DFT results

| compound | case | functional | remark | result |
|---|---|---|---|---|
| gas-phase reaction PH2(NEt2) → PH + HNEt2 | - | r2SCAN-D4//PBE0-D3(BJ) | not checked against measurements | enthalpy of reaction at 298 K 194.0 kJ/mol |
| gas-phase reaction Al(C2H5)2(MeCp) → Al(C2H5)(MeCp)(CH2) + CH3 | - | r2SCAN-D4//PBE0-D3(BJ) | not checked against measurements | enthalpy of reaction at 298 K 310.2 kJ/mol |
| gas-phase reaction SiF3(NHMe) → SiHF3 + HN=CH2 | - | CCSD(T)//PBE0-D3(BJ) | not checked against measurements | enthalpy of reaction at 298 K 177.4 kJ/mol |
| ligand exchange between Ga(CH₃)₃ and SiH₃N(CH₃)₂ to give Ga(N(CH₃)₂)(CH₃)₂ and SiH₃CH₃ in the gas phase | - | PBE0-D3(BJ)//ωB97X-D3(BJ) | not checked against measurements | ΔH_rxn at 298 K -19.0 kJ/mol |
| gas-phase reaction SiCl3OCH(CH2N(CH3)2)(CH3) → CH3N(CH3)CH2C(CH3)O + SiHCl3 | - | r2SCAN-D4//PBE0-D3(BJ) | not checked against measurements | enthalpy of reaction at 298 K 174.8 kJ/mol |
| the gas-phase protolysis AlF3 + HI → AlF2I + HF | - | PBE0-D3(BJ)//ωB97X-D3(BJ) | - | ΔH_rxn at 298 K 28.1 kJ/mol |
| the gas-phase reaction Al(CH3)2Br → Al(CH2)Br + CH4 | - | optB88-vdW//PBE0-D3(BJ) | not checked against measurements | enthalpy of reaction at 298 K 264.9 kJ/mol |
| the gas-phase ligand exchange Al(CH3)2Cl + AlH(CH3)2 → AlH(CH3)Cl + Al(CH3)3 | - | CCSD(T)//ωB97X-D3(BJ) | not checked against measurements | ΔH_rxn at 298 K 4.1 kJ/mol |
| reaction in which gaseous Ir(acac)(CO)₂ and SiH₂Cl₂ swap ligands to produce gaseous IrCl(CO)₂ and SiH₂ClOC(CH₃)(CHC(CH₃)(O)) | acac: acetylacetonate | PW6B95-D3(BJ)//ωB97X-D3(BJ) | not checked against measurements | ΔH_rxn at 298 K 94.6 kJ/mol |
| gas-phase reaction Hf(NHMe)(NMe2)3 → HfH(NMe2)3 + HN=CH2 | - | CCSD(T)//PBE0-D3(BJ) | not checked against measurements | enthalpy of reaction at 298 K 195.9 kJ/mol |
| gas-phase reaction Bi(OEt)3 → BiH(OEt)2 + MeCHO | - | CCSD(T)//PBE0-D3(BJ) | not checked against measurements | enthalpy of reaction at 298 K 106.0 kJ/mol |
| gas-phase reaction SiH3Br → SiH2Br + H | - | ωB97M-V//PBE0-D3(BJ) | not checked against measurements | enthalpy of reaction at 298 K 382.6 kJ/mol |
| gas-phase reaction Al(C2H5)2I → Al(C2H5)I + C2H5 | - | optB88-vdW//PBE0-D3(BJ) | not checked against measurements | enthalpy of reaction at 298 K 290.9 kJ/mol |
| the gas-phase reaction Ta(OtBu)5 + H2O → Ta(OH)(OtBu)4 + tBuOH | - | r2SCAN-D4//PBE0-D3(BJ) | not checked against measurements | enthalpy of reaction at 298 K -0.4 kJ/mol |
| gas-phase reaction CH3NCH2 → CH2N + CH3 | - | RPBE//PBE0-D3(BJ) | - | enthalpy of reaction at 298 K 273.4 kJ/mol |
| gas-phase reaction SiPh(OMe)3 + NH3 → Si(NH2)(OMe)3 + C6H6 | - | ωB97M(2)//PBE0-D3(BJ) | not checked against measurements | enthalpy of reaction at 298 K -56.0 kJ/mol |